Ti$_2$Rh [Cmcm, no. 63], neutral vacancy on the rhodium sublattice (V$_{Rh}$), 36-atom host supercell, Ti-rich regime; DFT-HSE06 (remark: doubtful: it includes the strain energy of another functional's geometry); formation energy: 0.93 eV
SrNiCuZn [R3m, no. 160]; DFT-r2SCAN; lattice constant a: 4.187 Å; lattice constant c: 15.70 Å
RhCu [I4$_1$/amd, no. 141], (100) face, 11.1 Å thick; DFT-r2SCAN; work function: 5.02 eV
Mg4Zn11FeSe8Te8 [P3m1]; HSE12 (remark: doubtful); calculated widest gap near the Fermi level: 1.906 eV
PtGeS [Pca21], (100) surface, 8.8 Å film; DFT (LDA); electron affinity: 4.98 eV
YTlP$_2$Se$_6$ [P2$_1$, no. 4], neutral vacancy on the selenium sublattice (V$_{Se}$) (site 2 of 6), 40-atom supercell; DFT-HSE06; calculated widest gap near the Fermi level: 2.132 eV; calculated gap between filled and empty levels: 2.132 eV
Hf4Cu4Sn2Si2AsP3 [Fmm2]; SevenNet-0 (machine-learned potential); shear modulus (Hill average): 41.60 GPa; Young's modulus (Hill average): 113.5 GPa; highest zone-centre vibration of the computed cell: 306.0 cm⁻¹; energy of mixing from Hf2Cu2SnSiAs2 and Hf2Cu2SnSiP2 in the P-4m2 structure: -2.723 meV/atom; Poisson's ratio (Hill average): 0.364; longitudinal speed of sound in a polycrystal: 4.647 km/s
Zn$_2$Hg$_2$SeTe$_2$S [P1, no. 1]; DFT-PBEsol; energy of mixing from Zn4SeTe2S and Hg4SeTe2S in the Cm structure: 6.318 meV/atom
BaSrTi$_2$Sn$_4$O$_{12}$ [I4mm, no. 107]; DFT-HSE06; calculated band gap: 2.40 eV
GdIn [R-3m, no. 166]; AM05+U; calculated band gap: 0.00 eV
Sb2SSeTe [C2/m, No. 12], free-standing 2D crystal, thickness 1 layer; HSE06+D3(BJ); ionization potential: 5.40 eV
Sc2Ge2Se5 [Cm]; r²SCAN+SOC; hole mass (harmonic mean over directions): 0.316 m_e
InGa$_5$Al$_2$Sb$_8$ [P1, no. 1], neutral vacancy on the aluminum sublattice (V$_{Al}$) (site 1 of 2), 32-atom cell, chemical potentials of the pure elements; DFT-r2SCAN (remark: doubtful); formation energy: 2.24 eV
1T-NbSe2 [P-3m1], Sr substituting for Nb, 1 in 9; rVV10; density of states within about 0.4 eV of the Fermi level: 0.534 states/eV per atom
Ta3V2C5 [C2/m]; r²SCAN+SOC (remark: doubtful: it includes the strain energy of another functional's geometry); formation energy: -0.66 eV/atom
MoNbAs$_3$ [C2/m, no. 12], neutral molybdenum-on-niobium antisite defect (Mo$_{Nb}$), 30-atom cell, chemical potentials of the pure elements; BEEF-vdW (remark: doubtful: it includes the strain energy of another functional's geometry); formation energy: 0.37 eV
Ta [P6$_3$/mmc, no. 194], substitutional zirconium (Zr$_{Ta}$) (16-fold site), substituted fraction x = 1/36; DFT-r2SCAN; substitution energy: 0.10 eV
IrAlO4 [P21/c]; DFT-r2SCAN; volume: 9.8 Å³/atom
BaZrO$_3$ [I4/mcm, no. 140]; CHGNet 0.3.0 (machine-learned potential) (remark: doubtful); bulk modulus: 152 GPa
La6P5S [C2/m], Hf substituting for La (site 2 of 2), 1 in 18; DFT-HSE06 (remark: doubtful); substitution energy: 1.75 eV
Cr$_4$Ru [I4/m, no. 87], (100) face, 12.8 Å thick; OFR2; surface energy: 3.15 J/m2
Ta$_2$NbW$_5$ [I4/mmm, no. 139]; rev-vdW-DF2; density of states within about 0.2 eV of the Fermi level: 0.442 states/eV per atom
La2YO3 [P-3m1], (10-10) surface, 12.1 Å film; DFT-r2SCAN; work function: 2.98 eV
Y$_2$CuTe [Cmcm, no. 63]; DFT-r2SCAN; volume: 25.5 Å³/atom
NiCo$_2$Se$_4$ [I4$_1$/amd, no. 141], phosphorus incorporated on the selenium sublattice (P$_{Se}$), substituted fraction x = 1/16; DFT-r2SCAN; lattice constant a: 6.924 Å; lattice constant c: 9.780 Å; mean distance from the doped site to its 4 nearest neighbours: 2.235 Å; change in volume per atom: -1.133 %
MnAu$_6$Cd$_2$ [C2/m, no. 12]; SOGGA (remark: not the ground state); magnetic moment: 0.46 μB/atom
BaAgAl$_2$ [C2/m, no. 12]; DFT-PBEsol; density of states within about 0.4 eV of the Fermi level: 0.696 states/eV per atom
Rb$_2$AsP$_2$ [Fmmm, no. 69], neutral vacancy on the rubidium sublattice (V$_{Rb}$) (8-fold site), 50-atom supercell; DFT-HSE06 (remark: doubtful); net spin moment of the cell: 1 μB
Ti$_2$MoSb [P4/mmm, no. 123], (110) face, 4.8 Å thick; PET-OMat-S (machine-learned potential); surface energy: 1.10 J/m2
LiSrP [P6$_3$/mmc, no. 194], (11-20) face, 10.9 Å thick; AM05; ionization potential: 2.94 eV
MoNCl$_3$ [P-1, no. 2], neutral vacancy on the molybdenum sublattice (V$_{Mo}$) (site 2 of 2), 40-atom supercell; r²SCAN+rVV10; calculated widest gap near the Fermi level: 1.022 eV; calculated gap between filled and empty levels: 1.022 eV
ZrNb$_2$CN$_2$ [P-3m1, no. 164], (10-10) face, 5.5 Å thick; optB88-vdW (remark: doubtful: it includes the strain energy of another functional's geometry); surface energy: 2.68 J/m2